Computed values

An In atom (bonded to 5 O; 3.56 Å from the defect) at an O vacancy (charge +2; the missing O was bonded to 4 In; nearest metals In at 2.2 Å, In at 2.4 Å, In at 2.5 Å, In at 2.7 Å and In at 3.6 Å) in amorphous multicomponent oxide with In, Ga and Zn cations in a mole ratio of 4:1:1 was studied in HSE06 on r²SCAN geometries (remark: such values missed their lab check, which had only other elements; a learned potential made the glass), where its C_Q(¹¹⁵In) equals 155 MHz. Within r²SCAN, Co substituting for Al at the Σ7 (321)[-111] symmetric tilt grain boundary in CsCl-type RuAl (one solute atom per 1.00 nm²) (remark: not checked against measurements; the host has moments that may be an artifact) is found to have a solute-induced change in the work of separation per solute atom in the Rice-Wang model, lowest-energy site on either fracture surface (negative = embrittling) of 0.15 eV, a change in work of separation per unit area (solute at its most stable site on either fracture surface) of 0.02 J/m² and a free-surface segregation energy ΔE<sub>seg</sub>^FS in RuAl, relative to the solute on a substitutional bulk site, for the most stable site on either fracture surface (negative = segregation favored) of -0.07 eV. Si–N bond cleavage in water of the SiRN model cluster Si(SiH<sub>3</sub>)<sub>3</sub>–NHSiH<sub>3</sub> by HF (3 extra explicit H2O, [etchant] = 1 M, associative pathway) was studied in ωB97M-V/SMD//B3LYP-D4 (remark: this method missed its lab check), where its Gibbs energy change ΔG for forming the prereaction complex from the separated reactants at 25 °C equals 28.8 kJ mol⁻¹, its G(TS1) − G(separated reactants) for Si–F formation at 25 °C equals 56.9 kJ mol⁻¹, its relative Gibbs energy of the intermediate adduct (25 °C, separated reactants taken as zero) equals 1.5 kJ mol⁻¹ and its free energy of the product complex with respect to the isolated reactants at 25 °C equals -9.1 kJ mol⁻¹. Within r²SCAN+rVV10, CH_S in free-standing monolayer 1T-PtS<sub>2</sub> is found to have a stable defect charge q (E<sub>F</sub> = midgap) of -1 e. The reaction Mg* + F* + NH3(g) → Mg(NH2)* + HF(g) at a top Mg atom (originally bonded to 5 F) on MgF<sub>2</sub>(110) surface (1.58 nm² surface cell) was studied in rev-vdW-DF2//r²SCAN+rVV10 (remark: not checked against measurements; a state may be metastable), where its ligand uptake energy (negative = exothermic) equals 1.74 eV. Within optB88-vdW on rev-vdW-DF2 geometries, an ordered monolayer of C6H6O (R-OH → RO* + H*, R = phenyl, H* on a surface anion) on bare tetragonal SrTiO3(001), SrO-ended (4.95 molecules per nm², 3 per cell) (remark: this kind of calculation missed its lab check; such changes were mostly too negative) is found to have a work function change upon coating (vacuum level shift, no band bending) of 2.79 eV. Within r²SCAN on r²SCAN+rVV10 geometries, a slab model of the orthorhombic Pbcn Hf<sub>0.5</sub>Zr<sub>0.5</sub>O<sub>2</sub> (010) surface (free-standing, 6 cation layers) (2 H<sub>2</sub>O adsorbed on each side of the slab per 26 Å² cell, Hf and Zr on alternating planes, indexed to a 4.9 × 5.7 × 5.2 Å bulk cell) (remark: the same calculation in r2SCAN+rVV10 missed its lab check; the bare film is only metastable; it may have no barrier to the lower form; only metastable) is found to have an E<sub>ads</sub> per H<sub>2</sub>O on the clean slab (negative if exothermic) of -1.235 eV. One impact of a neutral 25 eV Xe atom on fluorinated monoclinic HfO<sub>2</sub>(-111) at a coverage of 18.3 F nm⁻² (normal incidence at 0 K, aimed 0.1 Å off the highest Hf, the path missing an F 1.8 Å above the top by 0.54 Å and a top-level Hf by 0.10 Å) was studied in r²SCAN molecular dynamics (remark: not checked against measurements; the total energy wasn't well conserved; one trajectory, not a mean), where its reflected Xe kinetic energy equals 1.30 eV and its ratio of outgoing to incoming kinetic energy for scattered xenon equals 5.2 %.